Computed values

(100) WAlO4 surface (No. 65), slab thickness = 15.9 Å | HSE06 (remark: doubtful: the k-mesh, or the interpolation on it, may be too coarse) | work function 7.29 eV
(110) WPt5Cu4 surface (No. 123), slab thickness = 7.8 Å | BEEF-vdW | work function 5.29 eV
(010) W2Si surface (No. 70), slab thickness = 8.4 Å | HISS | work function 4.22 eV
(11-20) YScSb2 surface (No. 164), slab thickness = 12.6 Å | r²SCAN | work function 4.22 eV
(100) LaRhNiGa2 surface (No. 129), slab thickness = 4.3 Å | HSE06 | work function 2.61 eV
(100) CaZn2AlSi surface (No. 119), slab thickness = 10.0 Å | HSE06 | work function 3.79 eV
LaAuIn, (001)-cut slab, roughly 12 angstroms thick, using the ordered phase's crystallographic axes, outermost lanthanum atoms replaced by strontium | AM05 | work function 1.89 eV
Nb2Cu3Al (P63/mmc), (10-10) surface, 8.5 Å film | HSE06 | work function 3.79 eV
Bi2Se2Te, P substituting for Se (6-fold site) in a sheet, 1 in 14 | r2SCAN+rVV10 (remark: doubtful) | work function 5.57 eV
YScAsTe (R3m), (11-20) surface, 10.0 Å film | GGA-PBEsol | work function 3.47 eV
(001) Zr2CuSi4 surface (No. 63), slab thickness = 7.3 Å | r²SCAN | work function 4.34 eV
(100) V3W3Mo surface (No. 2), slab thickness = 9.2 Å | HSE06 | work function 4.06 eV
Zr2Co2Sn, (100)-cut slab, roughly 11 angstroms thick, using the ordered phase's crystallographic axes, outermost cobalt atoms replaced by manganese | GGA-PBEsol | work function 3.78 eV
(10-10) Sc3ZnN surface (No. 167), slab thickness = 7.1 Å | BEEF-vdW | work function 3.31 eV
(010) Ca2Ga3Al surface (No. 8), slab thickness = 4.5 Å | GGA-PBEsol | work function 3.77 eV
Hf3V2S10 (C2/m), sheet, 2 layers | r²SCAN | work function 6.36 eV
(101) Ba2Ag surface (No. 139), slab thickness = 11.7 Å | PBEsol+D3(BJ) | work function 2.37 eV
(110) ScHfIrPd surface (No. 216), slab thickness = 6.9 Å | r²SCAN | work function 3.97 eV
Hf2ZrN (Cmmm), (100) surface, 7.2 Å film | GGA-PBEsol | work function 3.96 eV
(100) AgCu4Al2 surface (No. 139), slab thickness = 6.0 Å | r²SCAN (remark: doubtful: the cells may differ in a second way, such as a distortion that only some of them made, so their differences needn't come from the stated change) | work function 4.03 eV
(0001) Fe4Co3 surface (No. 166), slab thickness = 17.0 Å | v2-sregTM | work function 4.05 eV
(100) PtCu3 surface (No. 139), slab thickness = 9.3 Å | r²SCAN | work function 4.87 eV
BaY3Ru (Pmma), (001) surface, 6.6 Å film | HISS | work function 2.65 eV
(101) TaCo8 surface (No. 139), slab thickness = 9.6 Å | GGA-PBEsol | work function 4.57 eV